CCCHO(a) → CHCC(a) + O(a) on the Mo(111) facet was studied in harmonic transition-state theory on rev-vdW-DF2 (remark: this method missed its lab check on barriers), where its log10 of the forward rate constant in s⁻¹ (200 °C) equals 8.5, its log10 of the forward rate constant in s⁻¹ (300 °C) equals 9.4, its log10 of the forward rate constant in s⁻¹ (400 °C) equals 10.0 and its log10 of the backward rate constant in s⁻¹ (300 °C, per site at unit coverages) equals 0.5.
A Cl atom (bonded to 2 Al of the surface) of reacted HfCl4 (split into Cl3Hf (on F and O) and Cl (on Al)) on amorphous Al2O3 with 7.2 F per nm² (coverage 0.90 per nm²) was studied in PBEsol ΔSCF on r2SCAN+rVV10 geometries (remark: not checked against measurements; one small patch, and a learned potential made the glass; the surface is metastable, as it has a lower form; other products may be lower), where its core-level Cl 2p3/2 binding-energy shift (relative to Cl bonded to Hf in gaseous HfCl4) equals -0.40 eV.
Within r2SCAN + a Boltzmann size-effect model, bcc Li (monocrystalline with (110) top facet, current flow along [1-11], zero surface specularity) is found to have a thin-film resistivity at 295 K (5 nm thick) of 21.3 μΩ cm, a thin-film resistivity at 295 K (10 nm thick) of 16.2 μΩ cm and a thin-film resistivity at 295 K (20 nm thick) of 13.1 μΩ cm.
the aqueous cleavage of the Si-O bond of Si(OH)2F-OSiH3 (a cluster model of SiO2) by HF with H3PO4 (3 further explicit waters, etchant at 1 mol/L, its parts already together, associative path) was studied in ωB97M-V/SMD//B3LYP-D4 (remark: this method missed its lab check), where its Gibbs energy of the reactant complex relative to the separated reactants (25 °C) equals 23.4 kJ/mol, its Gibbs energy of the first transition state relative to the separated reactants (Si-F forms, 25 °C) equals 45.8 kJ/mol, its Gibbs energy of the first intermediate relative to the separated reactants (adduct, 25 °C) equals 24.3 kJ/mol, its Gibbs energy of the second transition state relative to the separated reactants (H transfer, 25 °C) equals 40.4 kJ/mol, its Gibbs energy of the second intermediate relative to the separated reactants (adduct, 25 °C) equals 28.2 kJ/mol and its Gibbs energy of the product complex relative to the separated reactants (25 °C) equals 30.2 kJ/mol.
Within r2SCAN meta-GGA, F on O's site in amorphous In-Zn oxide (In:Zn = 5:1) (at an O site originally bonded to In at 2.09 Å, In at 2.10 Å, In at 2.16 Å, Fermi level at the conduction band minimum, against ½F2 and ½O2) (remark: a learned potential made the glass; not checked against measurements; one site in one model; may include the glass's own relaxation; the ion has left its site, so it's more like an interstitial near a neutral vacancy; in a larger cell the conduction band may take its electrons) is found to have a formation energy (charge -1) of 1.00 eV.
Within r2SCAN meta-GGA, an O atom (bonded to 4 Zn; 2.97 Å from the defect) at an O vacancy holding one H (charge +1; as H on metal; the missing O was bonded to 1 In, 1 Ga and 1 Zn; nearest metals Ga at 2.0 Å, Zn at 2.0 Å, In at 2.5 Å, Zn at 3.2 Å and In at 3.4 Å) in amorphous InGaZnO4 (a-InGaZnO4) (remark: such values missed their lab check; a learned potential made the glass) is found to have a quadrupole coupling C_Q of ¹⁷O of 1.89 MHz and a field-gradient asymmetry η of 0.58.
The mean spectrum of 8 random O atoms in amorphous Ga2O3 (a-Ga2O3) (defect-free, melt-quenched sample 4, broadened by 1 eV, energy scale aligned to the experimental peak of ZnO) was studied in r2SCAN with a full core hole (remark: such values missed their lab check; a learned potential made the glass), where its onset of the O K-edge absorption (where the cross-section reaches 0.25 Mb) equals 532.73 eV, its centroid of the O K-edge absorption (over 528 to 548 eV) equals 538.92 eV, its peak energy of the O K-edge absorption (1st of 2 peaks) equals 534.4 eV and its peak energy of the O K-edge absorption (2nd of 2 peaks) equals 539.8 eV.
Within r2SCAN with HSE06 band edges, Ge on Si's site in beta-MoSi2 in P6222 (in the growth that favours it most, with chemical potentials relative to the elements of -0.11 eV for Ge and -0.49 eV for Si) (remark: an unsure finite-size correction; not checked against measurements) is found to have a formation energy with Fermi level at valence band top (charge 0) of 0.36 eV and a formation energy with Fermi level in mid gap of 0.36 eV.
Within DD-r2SCAN, interstitial Ru in wurtzite GaN in P63mc (net spin 0 μB at charge +2 and 1 μB at charge +1) (remark: one charge is never the lowest (negative U); such values missed their lab check) is found to have a vertical photoionization energy (electron release from charge +1) of 1.89 eV, a vertical emission energy if radiative (hole capture at charge +1) of 1.80 eV and a vertical photoionization energy (hole release from charge +2) of 3.65 eV.
Within PBEsol on r2SCAN geometries, an extra Ca atom in amorphous SiOₓ with x = 1.5 (charge +1, mean over cells) (remark: not checked against measurements; the glass is a bond-switching model; charge or spin leaves the guest in some cells) is found to have a barrier to migrate 10 Å from its lowest site of 0.79 eV.
Within r2SCAN-D4//ωB97X-D3(BJ), the gas-phase dissociative ionization e⁻ + ZrCl2(OH) → ZrCl2 + OH⁺ + 2 e⁻ (remark: not checked against measurements) is found to have a thermochemical threshold energy at 0 K of 18.58 eV.
Within HSE06 hybrid DFT, an O vacancy in the near-interface region of SiO2 on strained Si0.75Ge0.25(110) (matched to Si) (interface 2, depth 4.7 Å into a-SiO2, 2 silicon neighbors) (remark: one site in one model) is found to have a net spin moment (charge state 0) of 0.00 μB and a shortest distance across the vacancy, Si-Si (charge state 0) of 2.38 Å.
Within RPBE-D3//r2SCAN+rVV10, Cr(CO)6 adsorbed at the fluorinated (-111) face of monoclinic HfO2, 18.3 F per square nanometre (undissociated, 0.76 molecules/nm²) (remark: not checked against measurements; the surface is metastable, as it has a lower form; a bond of the surface opens) is found to have an adsorption energy (negative if bound) of -0.30 eV.
Within HSE06 on r2SCAN+rVV10 geometries, a free-standing (0001) film of 4 cation layers cut from layered hexagonal (P63/mmc) AlN (indices based on a 3.3 × 3.3 × 4.1 Å unit cell, bare surfaces) (remark: not checked against measurements; the k-mesh can miss a band edge) is found to have an electron affinity (from the bulk band edge, mean of both faces) of 0.65 eV.
aqueous [Sn(C3H2O4)(OH)2(H2O)2] (octahedral, singlet, ligand bound by 2 carboxyl O; ligand, in any protonation state: malonate) was studied in ωB97M-V/SMD//B3LYP-D4 with no outer waters, where its HOMO energy equals -10.279 eV, its LUMO energy (may be a diffuse state) equals 0.169 eV, its continuum solvation energy equals -228.0 kJ/mol and its dipole moment equals 18.04 D.
Within HSE06 ΔSCF on r2SCAN+rVV10 geometries, an N atom (in C9H17N2Zr; bonded to 2 C and Zr; accepting an H bond from O; one of 2 alike) of the adsorbed product of the step O-H* + ZrCp(NMe2)3 → O-Zr(C5H5)(NMe2)2* + HNMe2 on hydroxylated (0001) surface of hexagonal La2O3 with 10.0 OH groups per nm² (adsorbed at a surface density of 0.83 × 10¹⁴ per cm²) (remark: its lab check passed, but had no case like this; one of several forms of this termination; the surface is metastable, as it has a lower form; the product may have lower forms; a little less sure, as it converged slowly) is found to have a core-level N 1s binding energy (from the vacuum level of the adsorbate-free surface, calibrated to one measured line) of 401.11 eV.
An unsupported Ø 0.49 nm nanowire with [111] axial orientation, made of Nb in Im-3m, No. 229 (3 atoms/cell) was studied in PBEsol on rescaled r2SCAN geometries (remark: functionals differ widely on its moments), where its largest atomic magnetic moment equals 0.00 μB.
the gas-phase ion-pair formation e⁻ + Pd(hfac) → Pd⁺ + hfac⁻ + e⁻ (hfac: hexafluoroacetylacetonato) was studied in B2GP-PLYP-D3(BJ)//ωB97X-D3(BJ) (remark: not checked against measurements), where its thermochemical threshold energy at 0 K equals 7.24 eV.
bulk InAs (F-43m) in which P substitutes for 6.25% of the As (N_P = 1.1×10²¹ cm⁻³) (periodic dopant array, charge state q = 0, cell fixed to the undoped r2SCAN+rVV10 lattice, no SOC) was studied in r2SCAN meta-GGA (remark: not checked against measurements), where its number of free carriers per dopant in the host's bands equals 0.00.
Within RPBE + Boltzmann transport, SiTa2 in I4/mcm, No. 140 (remark: the same calculation in r2SCAN missed its lab check) is found to have a phonon-limited resistivity at 295 K (along a) of 45.8 μΩ cm, a phonon-limited resistivity at 295 K (along c) of 30.2 μΩ cm and a phonon-limited resistivity at 295 K (averaged over directions) of 39.0 μΩ cm.
The reaction Ru(dmbd)(CO)3 → C9H9O3Ru* + H* (by C-H scission; Ru(dmbd)(CO)3 = tricarbonyl(2,3-dimethylbutadiene)ruthenium) at a full inhibitor layer of 3-hexyne (bound by hexyne → C6H9* + ½ H2; 3.2 per nm²) on bare ruthenium(0001) (1.57 nm² surface unit cell, gas-phase pressure of 10 Pa) was studied in transition-state theory on optB88-vdW//r2SCAN+rVV10 (remark: not checked against measurements; the inhibitors move aside, over an unknown barrier; with estimated vibrations), where its log10 of the rate constant of the reaction from the adsorbed state in s⁻¹ (250 °C) equals -7.9.
Within DFT (PBEsol), interstitial H at the coincidence interface of NiAl(110) with Si-terminated 3C-SiC(111) (1 solute per 1.16 nm², 10:14 surface unit cell match, twist angle 10.9°, SiC strain 1.4% and -0.6%) (remark: the same calculation in r2SCAN missed its lab check; an idealized interface, with no sites tried inside the SiC) is found to have a Rice-Wang change in the work of separation per solute atom (negative if embrittling) (solute on the NiAl fracture surface) of -0.51 eV.
adsorbed HCl + adsorbed O → adsorbed OH + adsorbed Cl over Cu(111) was studied in optB88-vdW//rev-vdW-DF2 (remark: the same calculation in rev-vdW-DF2 missed its lab check; the top lies below the separated reactants or products), where its activation barrier from the separately adsorbed reactants equals -0.02 eV.
wurtzite GaN alloyed with Lu at 25% of the cation sites (fully relaxed, single Ga36Lu12N48 SQS) was studied in DFT-LDA (remark: not checked against measurements), where its electromechanical coupling kt² equals 7.7 %.